First-principles data

compound & system & functional & remark & result \\
\hline
amorphous WO3 with 4.1 OH per nm² (a model of tungsten's native oxide) & H2 adsorbed on a full inhibitor layer of ethanol (bound by EtOH + OH* → C2H5O* + H2O; 3.4 per nm²), 1.46 nm² cell & transition-state theory on optB88-vdW//r2SCAN+rVV10 & r2SCAN+rVV10 missed its lab check on layers' densities and losses; one patch of a glass that a learned potential made & Arrhenius activation energy of molecular desorption at 250 °C 0.05 eV; log10[k$_{des}$,mol (s⁻¹)] at 150 °C 12.1; log10[k$_{des}$,mol (s⁻¹)] at 250 °C 12.2; log10[k$_{des}$,mol (s⁻¹)] at 350 °C 12.3; log10[k$_{des}$,mol (s⁻¹)] at 450 °C 12.3 \\
Ge(100)-(2×1):H with one H per dimer atom & HfCl4 adsorbed, cell footprint 1.28 nm² & transition-state theory on HSE06-D3(BJ)//r2SCAN+rVV10 & not checked against measurements & Arrhenius activation energy of molecular desorption at 250 °C 0.69 eV; log10[k$_{des}$,mol (s⁻¹)] at 150 °C 8.1; log10[k$_{des}$,mol (s⁻¹)] at 250 °C 9.7; log10[k$_{des}$,mol (s⁻¹)] at 350 °C 10.7; log10[k$_{des}$,mol (s⁻¹)] at 450 °C 11.4 \\
bare W(110) & (diisopropylamino)silane adsorbed on a full inhibitor layer of aniline (bound by aniline → C6H6N* + ½ H2; 2.7 per nm²), less one molecule per cell,, 1.48 nm² cell & transition-state theory on optB88-vdW//r2SCAN+rVV10 & not checked against measurements; with estimated vibrations & Arrhenius activation energy of molecular desorption at 250 °C 3.24 eV; log10[k$_{des}$,mol (s⁻¹)] at 150 °C -19.9; log10[k$_{des}$,mol (s⁻¹)] at 250 °C -12.5; log10[k$_{des}$,mol (s⁻¹)] at 350 °C -7.5 \\
Si(110) at 1 ML H coverage (one H on every top-layer Si) & bis(cyclopentadienyl)ruthenium adsorbed, cell footprint 1.25 nm² & transition-state theory on r2SCAN+rVV10 & not checked against measurements & Arrhenius activation energy of molecular desorption at 250 °C 0.32 eV; log10 of the prefactor of molecular desorption in s⁻¹ at 250 °C 16.1; log10[k$_{des}$,mol (s⁻¹)] at 150 °C 12.3; log10[k$_{des}$,mol (s⁻¹)] at 250 °C 13.0 \\